1. YCsTe2 (space group P-3m1, #164): DFT (r2SCAN) softest optical mode frequency at q = 0 (negative if unstable) 45.63 cm^-1, mean phonon thermal conductivity κph at a temperature of 300 K 1.884 W/m·K, κL perpendicular to c at 300 K 2.174 W/m·K, phonon thermal conductivity along the c-axis at 300 K 1.304 W/m·K, mean κ_lat of the monoisotopic crystal at T = 300 K 1.891 W/m·K